{"compound": "SrMgAgAuZn", "space_group": "C2, monoclinic", "method": "r2SCAN meta-GGA", "theoretical band gap E_g [eV]": 0.0}
{"compound": "K2Au2ZrS4", "space_group": "C222, orthorhombic", "method": "HSE06 hybrid DFT", "theoretical band gap E_g [eV]": 2.0}